r2SCAN predicts that BaPbTi2O6 (Amm2) has a V/N of 12.9 Å³ per atom.
AM05 predicts that TiMnCo4 (F-43m) ((001) biaxial strain, ε = +1.5%) has a theoretical band gap of 0.00 eV.
PET-MAD-S 1.6 (machine-learned potential) predicts that AgYPo2 (Imma) has an ω_max(Γ) of the simulation cell of 145.1 cm^-1 and an energy difference ΔE with respect to the R-3m ordered configuration of 32.62 meV/atom.
SOGGA11-X predicts that Na3PSe4 (Pmn21) has a theoretical minimum direct energy gap of 4.564 eV.
r2SCAN predicts that MnFeZrGe2 (I-4m2) (at 1.5 GPa) has a D(E) averaged from about 0.2 eV below to about 0.2 eV above EF of 0.482 states/eV per atom, a spin polarisation in the vicinity of the Fermi level of 39.15 % and a largest single-site spin moment (m_max) of 2.885 μB.
LDA gives ZrRuIr2 (P4/mmm) a D(E) averaged from about 0.2 eV below to about 0.2 eV above EF of 1.067 states/eV per atom and an average Fermi velocity of 4.251 10⁵ m/s.
HSE06 predicts that Ca2VInAl2S8 (P-42m) has a V/N of 23.1 Å³ per atom.
PET-OMat-S (machine-learned potential) predicts that HfPd5 (Cmmm) has a formation energy per atom of -0.64 eV/atom.